Calculated properties

[LAK on r²SCAN geometries] c-BN:Si (F-43m) with Si_N on 3.12% of N sites, 2.7×10²¹ cm⁻³, periodic array of neutral dopants, at the undoped r2SCAN lattice, site symmetry 3m, no spin-orbit coupling (remark: not checked against measurements; another form is close in energy, and other methods may prefer it): calculated average energy above EV of the second-lowest minority-spin defect band in the gap = 2.92 eV, calculated bottom of the second-lowest minority-spin impurity band in the gap above the valence band edge = 2.66 eV, calculated top of the second-lowest minority-spin impurity band in the gap above the valence band edge = 3.18 eV, occupation of the second minority-spin in-gap impurity band counted up from the lowest = 0.0 %, Si character of the second-lowest minority-spin in-gap impurity band = 27 %, 2nd-lowest minority-spin in-gap IB weight on Si's neighbors = 33 %